Computed values

Calculations on CuAg3Hg2Sn2S4Se4 (P1, triclinic) with GAM yield an excess enthalpy over a mechanical mixture of P1 Cu2HgSnS2Se2 and P1 Ag2HgSnS2Se2 of 8.518 meV/atom.